DFT results

When LaYO2I2 (space group P4mm) is calculated with r2SCAN+rVV10 shifted to the HSE06 gap, the direct absorption onset at α = 1 μm⁻¹ is 4.78 eV, the computed E_onset − E_g is 0.37 eV, the direct absorption onset at α = 10 μm⁻¹ is 5.33 eV, the optical absorption coefficient for vertical transitions at a wavelength of 589 nm is 0.00 per μm and the ideal solar cell efficiency for a 0.5 μm thick absorber with direct absorption only is 0.0 %. We ran r2SCAN shifted to the HSE06 gap on Ga2GeS4 (space group No. 66) and found that its direct absorption onset at α = 1 μm⁻¹ is 2.98 eV, its computed E_onset − E_g is 0.20 eV, its direct absorption onset at α = 10 μm⁻¹ is 3.10 eV, its optical absorption coefficient for vertical transitions at a wavelength of 589 nm is 0.00 per μm and its ideal solar cell efficiency for a 0.5 μm thick absorber with direct absorption only is 4.7 %. When RbMo2O2F9 (space group No. 13) is calculated with r2SCAN+rVV10 shifted to the HSE06 gap, the direct absorption onset at α = 1 μm⁻¹ is 5.53 eV, the computed E_onset − E_g is 0.07 eV, the direct absorption onset at α = 10 μm⁻¹ is 6.32 eV, the optical absorption coefficient for vertical transitions at a wavelength of 589 nm is 0.00 per μm and the ideal solar cell efficiency for a 0.5 μm thick absorber with direct absorption only is 0.0 %. When praseodymium oxyiodide (space group No. 129) is calculated with r2SCAN+rVV10 shifted to the HSE06 gap (remark: 4f levels left out), the direct absorption onset at α = 1 μm⁻¹ is 5.20 eV, the computed E_onset − E_g is 0.52 eV, the direct absorption onset at α = 10 μm⁻¹ is 5.27 eV, the optical absorption coefficient for vertical transitions at a wavelength of 589 nm is 0.00 per μm and the ideal solar cell efficiency for a 0.5 μm thick absorber with direct absorption only is 0.0 %. When In2V3Cl8 (space group C2/m) is calculated with r2SCAN+U+rVV10 shifted to the HSE06 gap, the direct absorption onset at α = 1 μm⁻¹ is 3.46 eV, the computed E_onset − E_g is 0.21 eV, the direct absorption onset at α = 10 μm⁻¹ is 4.67 eV, the optical absorption coefficient for vertical transitions at a wavelength of 589 nm is 0.00 per μm and the ideal solar cell efficiency for a 0.5 μm thick absorber with direct absorption only is 1.5 %. When LiTl3Mn2Cl8 (space group P-3m1) is calculated with r2SCAN+U+rVV10 shifted to the HSE06 gap, the direct absorption onset at α = 1 μm⁻¹ is 4.91 eV, the computed E_onset − E_g is 0.08 eV, the direct absorption onset at α = 10 μm⁻¹ is 5.35 eV, the optical absorption coefficient for vertical transitions at a wavelength of 589 nm is 0.00 per μm and the ideal solar cell efficiency for a 0.5 μm thick absorber with direct absorption only is 0.0 %. When VO(HPO4)·4H2O (space group No. 2) is calculated with r2SCAN+U+rVV10 shifted to the HSE06 gap, the direct absorption onset at α = 1 μm⁻¹ is 4.23 eV, the computed E_onset − E_g is 0.18 eV, the direct absorption onset at α = 10 μm⁻¹ is 6.61 eV, the optical absorption coefficient for vertical transitions at a wavelength of 589 nm is 0.00 per μm and the ideal solar cell efficiency for a 0.5 μm thick absorber with direct absorption only is 0.0 %. When PbGaBrCl2 (space group No. 11) is calculated with r2SCAN shifted to the HSE06 gap with spin–orbit coupling, the direct absorption onset at α = 1 μm⁻¹ is 3.42 eV, the computed E_onset − E_g is 0.31 eV, the direct absorption onset at α = 10 μm⁻¹ is 3.94 eV, the optical absorption coefficient for vertical transitions at a wavelength of 589 nm is 0.00 per μm and the ideal solar cell efficiency for a 0.5 μm thick absorber with direct absorption only is 2.0 %. We ran r2SCAN shifted to the HSE06 gap on TlLaCr2O8 (space group No. 126) and found that its direct absorption onset at α = 1 μm⁻¹ is 3.84 eV, its computed E_onset − E_g is 0.09 eV, its direct absorption onset at α = 10 μm⁻¹ is 3.99 eV, its optical absorption coefficient for vertical transitions at a wavelength of 589 nm is 0.00 per μm and its ideal solar cell efficiency for a 0.5 μm thick absorber with direct absorption only is 0.2 %. We ran r2SCAN+rVV10 shifted to the HSE06 gap on C6H12CuN2O4 (space group No. 14) and found that its direct absorption onset at α = 1 μm⁻¹ is 4.15 eV, its computed E_onset − E_g is 0.03 eV, its direct absorption onset at α = 10 μm⁻¹ is 5.50 eV, its optical absorption coefficient for vertical transitions at a wavelength of 589 nm is 0.00 per μm and its ideal solar cell efficiency for a 0.5 μm thick absorber with direct absorption only is 0.0 %. When EuPdSbO6 (space group P-31c) is calculated with r2SCAN shifted to the HSE06 gap, the direct absorption onset at α = 1 μm⁻¹ is 2.86 eV, the computed E_onset − E_g is 0.02 eV, the direct absorption onset at α = 10 μm⁻¹ is 2.92 eV, the optical absorption coefficient for vertical transitions at a wavelength of 589 nm is 0.00 per μm and the ideal solar cell efficiency for a 0.5 μm thick absorber with direct absorption only is 6.2 %. We ran r2SCAN+rVV10 shifted to the HSE06 gap on PNH3F5 (space group P21/c) and found that its direct absorption onset at α = 1 μm⁻¹ is 10.20 eV, its computed E_onset − E_g is 0.14 eV, its direct absorption onset at α = 10 μm⁻¹ is 10.94 eV, its optical absorption coefficient for vertical transitions at a wavelength of 589 nm is 0.00 per μm and its ideal solar cell efficiency for a 0.5 μm thick absorber with direct absorption only is 0.0 %. We ran r2SCAN shifted to the HSE06 gap on Li3AgS2 (space group Ibam) and found that its direct absorption onset at α = 1 μm⁻¹ is 3.75 eV, its computed E_onset − E_g is 0.57 eV, its direct absorption onset at α = 10 μm⁻¹ is 4.24 eV, its optical absorption coefficient for vertical transitions at a wavelength of 589 nm is 0.00 per μm and its ideal solar cell efficiency for a 0.5 μm thick absorber with direct absorption only is 1.0 %. We ran r2SCAN+rVV10 shifted to the HSE06 gap on Na3AcS3 (space group No. 148) and found that its direct absorption onset at α = 1 μm⁻¹ is 4.07 eV, its computed E_onset − E_g is 0.07 eV, its direct absorption onset at α = 10 μm⁻¹ is 4.47 eV, its optical absorption coefficient for vertical transitions at a wavelength of 589 nm is 0.00 per μm and its ideal solar cell efficiency for a 0.5 μm thick absorber with direct absorption only is 0.0 %. When MgFe2Mo2O8Cl2 (space group No. 12) is calculated with r2SCAN+U shifted to the HSE06 gap, the direct absorption onset at α = 1 μm⁻¹ is 2.96 eV, the computed E_onset − E_g is 0.20 eV, the direct absorption onset at α = 10 μm⁻¹ is 4.35 eV, the optical absorption coefficient for vertical transitions at a wavelength of 589 nm is 0.00 per μm and the ideal solar cell efficiency for a 0.5 μm thick absorber with direct absorption only is 4.4 %. When PbBAsO5 (space group No. 144) is calculated with r2SCAN shifted to the HSE06 gap with spin–orbit coupling, the direct absorption onset at α = 1 μm⁻¹ is 5.15 eV, the computed E_onset − E_g is 0.20 eV, the direct absorption onset at α = 10 μm⁻¹ is 5.24 eV, the optical absorption coefficient for vertical transitions at a wavelength of 589 nm is 0.00 per μm and the ideal solar cell efficiency for a 0.5 μm thick absorber with direct absorption only is 0.0 %. We ran r2SCAN+rVV10 shifted to the HSE06 gap on Mg3Si4O10(OH)2 (space group No. 2) and found that its direct absorption onset at α = 1 μm⁻¹ is 7.34 eV, its computed E_onset − E_g is 0.04 eV, its direct absorption onset at α = 10 μm⁻¹ is 8.88 eV, its optical absorption coefficient for vertical transitions at a wavelength of 589 nm is 0.00 per μm and its ideal solar cell efficiency for a 0.5 μm thick absorber with direct absorption only is 0.0 %. When KP2HS6 (space group No. 15) is calculated with r2SCAN+rVV10 shifted to the HSE06 gap, the direct absorption onset at α = 1 μm⁻¹ is 3.58 eV, the computed E_onset − E_g is 0.34 eV, the direct absorption onset at α = 10 μm⁻¹ is 4.00 eV, the optical absorption coefficient for vertical transitions at a wavelength of 589 nm is 0.00 per μm and the ideal solar cell efficiency for a 0.5 μm thick absorber with direct absorption only is 1.0 %. We ran r2SCAN shifted to the HSE06 gap on Ag3ScF6 (space group No. 182) and found that its direct absorption onset at α = 1 μm⁻¹ is 4.27 eV, its computed E_onset − E_g is 0.62 eV, its direct absorption onset at α = 10 μm⁻¹ is 6.75 eV, its optical absorption coefficient for vertical transitions at a wavelength of 589 nm is 0.00 per μm and its ideal solar cell efficiency for a 0.5 μm thick absorber with direct absorption only is 0.1 %. We ran r2SCAN shifted to the HSE06 gap with spin–orbit coupling on FrKI2 (space group No. 166) and found that its direct absorption onset at α = 1 μm⁻¹ is 4.36 eV, its computed E_onset − E_g is 0.04 eV, its direct absorption onset at α = 10 μm⁻¹ is 5.22 eV, its optical absorption coefficient for vertical transitions at a wavelength of 589 nm is 0.00 per μm and its ideal solar cell efficiency for a 0.5 μm thick absorber with direct absorption only is 0.0 %. We ran r2SCAN shifted to the HSE06 gap with spin–orbit coupling on Bi3InTa4O16 (space group No. 1) and found that its direct absorption onset at α = 1 μm⁻¹ is 4.04 eV, its computed E_onset − E_g is 0.12 eV, its direct absorption onset at α = 10 μm⁻¹ is 4.38 eV, its optical absorption coefficient for vertical transitions at a wavelength of 589 nm is 0.00 per μm and its ideal solar cell efficiency for a 0.5 μm thick absorber with direct absorption only is 0.0 %. When C4H7KO6 (space group No. 9) is calculated with r2SCAN+rVV10 shifted to the HSE06 gap, the direct absorption onset at α = 1 μm⁻¹ is 6.48 eV, the computed E_onset − E_g is 0.13 eV, the direct absorption onset at α = 10 μm⁻¹ is 6.65 eV, the optical absorption coefficient for vertical transitions at a wavelength of 589 nm is 0.00 per μm and the ideal solar cell efficiency for a 0.5 μm thick absorber with direct absorption only is 0.0 %. We ran r2SCAN shifted to the HSE06 gap on ordered K0.5Na0.5BH4 (space group No. 166) and found that its direct absorption onset at α = 1 μm⁻¹ is 7.90 eV, its computed E_onset − E_g is 0.22 eV, its direct absorption onset at α = 10 μm⁻¹ is 8.04 eV, its optical absorption coefficient for vertical transitions at a wavelength of 589 nm is 0.00 per μm and its ideal solar cell efficiency for a 0.5 μm thick absorber with direct absorption only is 0.0 %. We ran r2SCAN+U shifted to the HSE06 gap on SrVSi2O6 (space group No. 15) and found that its direct absorption onset at α = 1 μm⁻¹ is 4.67 eV, its computed E_onset − E_g is 1.20 eV, its direct absorption onset at α = 10 μm⁻¹ is 5.28 eV, its optical absorption coefficient for vertical transitions at a wavelength of 589 nm is 0.00 per μm and its ideal solar cell efficiency for a 0.5 μm thick absorber with direct absorption only is 0.0 %.